[PBE+D3(BJ)] 3R-MoSSe, nanosheet, 3-layer stack: average nearest-neighbour interatomic distance = 2.446 Å, distance between the outermost atomic planes = 15.67 Å, mean layer spacing = 6.212 Å
[PBE] η-TiNi3, (0001) face, 18.7 Å thick: average nearest-neighbour interatomic distance = 2.493 Å, slab thickness d between the centres of the outermost atoms = 16.60 Å, shortest interatomic distance = 2.439 Å
[optB88-vdW+U] orthorhombic Li4MoCrO8 (No. 38), Mg atom occupying a Li lattice site (site 1 of 3), sublattice concentration 1/8: net spin magnetization integrated over the cell = 0.999 Bohr magnetons, largest on-site spin moment = 1.021 Bohr magnetons
[PBE] orthorhombic MnCoB (No. 69): magnetic moment = 0.70 Bohr magnetons per atom